Computed values

La$_2$Pt$_2$Au$_3$ intermetallic (space group C2/m); DFT (r2SCAN); DOS at the Fermi level 0.38 per eV per atom
Mg$_5$Ni$_3$O$_8$ (magnesium nickel oxide) (space group R$\bar{3}$m); r2SCAN+U; modulus of rigidity 125 GPa; tensile modulus 306 GPa; Poisson's ratio 0.22; density ρ 4.79 g/cm^3; K 183 GPa; universal anisotropic index 0.01
Sn$_5$AsSe$_4$ (space group I4/m); r2SCAN+rVV10; modulus of rigidity 26.5 GPa; tensile modulus 68.9 GPa; Poisson's ratio 0.30; density ρ 6.29 g/cm^3; K 57.2 GPa; universal anisotropic index 2.6
Ir$_5$CuZn$_6$ intermetallic (space group Cmmm); DFT (r2SCAN); Ir 5d orbital occupancy per atom 8.5; occupied Ir 5d band center relative to the Fermi level -2.31 eV; Cu 3d orbital occupancy per atom 9.8; occupied Cu 3d band center relative to the Fermi level -2.91 eV; Zn 3d orbital occupancy per atom 10; occupied Zn 3d band center relative to the Fermi level -6.96 eV
MnCo$_2$As (manganese cobalt arsenide) (space group Fm$\bar{3}$m); DFT (r2SCAN); N_3d(E$_F$) of Mn in states/(eV·Mn atom) 0.22; N_3d(E$_F$) of Co in states/(eV·Co atom) 0.25; N_4s(E$_F$) of As in states/(eV·As atom) 0.10; N_4p(E$_F$) of As in states/(eV·As atom) 0.18
Fe$_3$Te$_3$O$_9$(TeO$_3$) (space group P2$_1$/c); r2SCAN+U shifted to the HSE06 gap; calculated absorption onset energy minus bandgap 0.90 eV; direct absorption onset at α = 10 μm⁻¹ 3.27 eV; absorption coefficient at 589 nm from direct transitions 0.52 per μm; ideal solar cell efficiency for a 0.5 μm thick absorber with direct absorption only 9.4 %
Sc$_2$Mg$_2$Tc intermetallic (space group I4/mmm); DFT (r2SCAN); DOS at the Fermi level 0.64 per eV per atom
La$_4$Mn$_3$TiO$_{12}$ (lanthanum manganese titanium oxide) (space group P$\bar{1}$); r2SCAN+U; C44 86.1 GPa; C55 86.1 GPa; C66 67.0 GPa; C14 4.2 GPa; C15 2.4 GPa; C16 -3.0 GPa
Y$_5$Ru$_4$Pd intermetallic (space group P4/mmm); DFT (r2SCAN); bulk modulus 114 GPa
Y2CS (space group R3m); hybrid DFT (HSE06); calculated band gap 1.07 eV
NiIn$_3$ intermetallic (space group Pnma); DFT (r2SCAN); hyperbolic bandwidth 0.00 eV; mean imaginary dielectric constant ε₂ due to interband transitions at wavelengths of 800 to 2500 nm 56
Sr$_2$Pt$_2$GaSn$_3$ intermetallic (space group Cm); DFT (r2SCAN); plasma frequency ω$_p$ 4.12 eV; rms Fermi velocity ⟨v_F²⟩^(1/2) 6.72 ×10⁵ m/s; ρλ 20.4 ×10⁻¹⁶ Ω m²; min. plasma freq. 3.74 eV; Drude plasma energy (maximum over directions) 4.31 eV; figure of merit ρλ along the optimal transport axis 18.8 ×10⁻¹⁶ Ω m²
Gd$_3$YC$_2$Te$_2$ (space group P3m1); DFT (r2SCAN); d$_{NN}$(Gd–C) 2.60 Å; d$_{NN}$(Y–C) 2.60 Å; d$_{NN}$(Y–Te) 3.12 Å; d$_{NN}$(Gd–Te) 3.15 Å
InMoO$_4$ (indium molybdenum oxide) (space group P2$_1$/c); hybrid DFT (HSE06); calculated band gap 1.71 eV
C$_7$H$_{18}$N$_2$ (space group Cmc2$_1$); r2SCAN+rVV10; average atomic basin volume of carbon from Bader analysis 7.9 Å^3; average atomic basin volume of hydrogen from Bader analysis 6.0 Å^3; average atomic basin volume of nitrogen from Bader analysis 14.8 Å^3
K$_2$MgSn$_2$S$_6$ (potassium magnesium tin sulfide) (space group C2/m); r2SCAN+rVV10; m$_e$* (DOS) 1.6 m_e; 300 K effective density of conduction-band states N$_C$ 4.9e+19 cm⁻³; energy difference between the first and second conduction bands 0.49 eV; m$_h$* 0.83 m_e; valence band DOS mass 6.4 m_e; effective density of states at the valence band edge at 300 K 4e+20 cm⁻³
C$_5$H$_{16}$N$_2$O$_{11}$S$_2$U (space group P$\bar{1}$); r2SCAN+rVV10; bulk modulus 32 GPa
V$_2$RuIr$_5$ intermetallic (space group Pbam); DFT (r2SCAN); enthalpy of formation -0.48 eV per atom
PaCl5 (space group C2/c); r2SCAN+rVV10; V$_{zz}$ at the Pa nucleus 21.9 ×10²¹ V/m²; electric field gradient asymmetry η at the protactinium nucleus 0.51
Ba$_4$LaIn$_5$ intermetallic (space group P4/mmm); DFT (r2SCAN); In 5s orbital occupancy per atom 1.6; occupied In 5s band center relative to the Fermi level -5.06 eV; In 5p orbital occupancy per atom 2.5; occupied In 5p band center relative to the Fermi level -1.12 eV
CaIr$_2$Al$_2$ intermetallic (space group P4/nmm); DFT (r2SCAN); modulus of rigidity 42.1 GPa; tensile modulus 114 GPa; Poisson's ratio 0.35; density ρ 8.81 g/cm^3; K 129 GPa; universal anisotropic index 0.17
hexagonal NdRh₃Si₂ (space group P6/mmm); DFT (r2SCAN); average atomic basin volume of neodymium from Bader analysis 18.6 Å^3; average atomic basin volume of rhodium from Bader analysis 18.5 Å^3; average atomic basin volume of silicon from Bader analysis 11.8 Å^3
La$_6$CS$_5$ (space group C2/m); DFT (r2SCAN); wavelength of the dip in reflectivity 530 nm; reflectivity at the bottom of the spectral dip 13 %
ScNbC (scandium niobium carbide) (space group Pmmn); DFT (r2SCAN); average Bader charge of Sc 1.35 e; average Bader charge of Nb 0.78 e; average Bader charge of C -2.13 e